- CTa2 (P-3m1), vacancy-mediated migration of In, at a Ta lattice site with a paired Ta vacancy, rich limits bounded by the pure elements or by spontaneously forming vacancies, no competing compounds included: optB86b-vdW on r²SCAN geometries (remark: the same calculation in r2SCAN missed its lab check; diffusion in real samples may be far faster) diffusion activation energy at the equilibrium vacancy concentration under Ta-rich conditions 8.33 eV, diffusion activation energy at the equilibrium vacancy concentration under C-rich conditions 7.33 eV
- RuTi (Pm-3m), vacancy-mediated migration of Au, at a Ti lattice site with a paired Ti vacancy, rich limits bounded by the pure elements or by spontaneously forming vacancies, no competing compounds included: r2SCAN (remark: this method missed its lab check; may not be converged with the cell's size; an upper bound; diffusion in real samples may be far faster) diffusion activation energy at the equilibrium vacancy concentration under Ru-rich conditions 4.97 eV, diffusion activation energy at the equilibrium vacancy concentration under Ti-rich conditions 6.67 eV
- B2Hf (P6/mmm), vacancy-mediated migration of Si, at a Hf lattice site with a paired Hf vacancy, rich limits bounded by the pure elements or by spontaneously forming vacancies, no competing compounds included: optB86b-vdW on r²SCAN geometries (remark: the same calculation in r2SCAN missed its lab check; may not be converged with the cell's size; diffusion in real samples may be far faster) diffusion activation energy at the equilibrium vacancy concentration under Hf-rich conditions 8.49 eV, diffusion activation energy at the equilibrium vacancy concentration under B-rich conditions 5.36 eV
- CMo2 (Pbcn), vacancy-mediated migration of Fe, on the Mo site, paired with a V_Mo, axes a < c < b, rich limits from the pure elements or spontaneous vacancy formation, competing phases ignored: r2SCAN (remark: this method missed its lab check; diffusion in real samples may be far faster) diffusion activation energy at the equilibrium vacancy concentration under Mo-rich conditions 4.95 eV, diffusion activation energy at the equilibrium vacancy concentration under C-rich conditions 4.69 eV
- MoC (P-6m2), Be migration by the vacancy mechanism, on Mo's site, paired with a vacancy of Mo, rich limits set by the pure elements or spontaneous vacancies, ignoring other compounds: optB86b-vdW on r²SCAN geometries (remark: the same calculation in r2SCAN missed its lab check; diffusion in real samples may be far faster) diffusion activation energy at the equilibrium vacancy concentration under Mo-rich conditions 8.24 eV, diffusion activation energy at the equilibrium vacancy concentration under C-rich conditions 7.79 eV
- RhSi (Pnma), vacancy-mediated migration of Nb, substitutional on the Rh site, paired with a Rh vacancy, b < a < c setting, chemical potentials limited by the elemental phases or spontaneous vacancy formation, competing compounds neglected: optB86b-vdW on r²SCAN geometries (remark: the same calculation in r2SCAN missed its lab check; may not be converged with the cell's size; an upper bound; diffusion in real samples may be far faster) diffusion activation energy at the equilibrium vacancy concentration under Rh-rich conditions 5.10 eV, diffusion activation energy at the equilibrium vacancy concentration under Si-rich conditions 3.53 eV
- NbSi2 (P6222), vacancy-mediated migration of Ca, at a Si lattice site with a paired Si vacancy, rich limits bounded by the pure elements or by spontaneously forming vacancies, no competing compounds included: RPBE on r²SCAN geometries (remark: the same calculation in r2SCAN missed its lab check; diffusion in real samples may be far faster) diffusion activation energy at the equilibrium vacancy concentration under Nb-rich conditions 1.94 eV, diffusion activation energy at the equilibrium vacancy concentration under Si-rich conditions 2.73 eV
- AlSc (Pm-3m), vacancy-mediated migration of Be, at a Sc lattice site with a paired Sc vacancy, rich limits bounded by the pure elements or by spontaneously forming vacancies, no competing compounds included: RPBE on r²SCAN geometries (remark: the same calculation in r2SCAN missed its lab check; the whole cell distorts, so it may depend on the cell's size; may not be converged with the cell's size; an upper bound; diffusion in real samples may be far faster) diffusion activation energy at the equilibrium vacancy concentration under Sc-rich conditions 2.30 eV, diffusion activation energy at the equilibrium vacancy concentration under Al-rich conditions 1.44 eV